First-principles data

We ran GGA-PBE on an ultrathin sheet of WS2 (tungsten disulphide) and found that its lowest ω_opt(Γ) (< 0 if imaginary) is 282.1 cm-1. When Al4C2Sn [No. 160] is calculated with GGA-PBE, the ΔEf is 0.1 eV atom⁻¹. We ran MACE-MPA-0+D3(BJ) (machine-learned potential) on Sn3GeO8 [No. 8] and found that its mean atomic volume is 13 Å3/atom. When Zn3Mn [No. 221] is calculated with SCAN (remark: not the ground state), the D(E) averaged from about 0.2 eV below to about 0.2 eV above EF is 0.464 states/eV per atom, the average Fermi velocity is 6.564 10⁵ m/s, the spin polarization around the Fermi energy is -40.33 % and the largest local spin magnetic moment μ_spin is 3.349 Bohr magnetons. In the lab, Zn3Mn (α) shows an ordered moment of 2.5 μB (for Mn, neutron diffraction).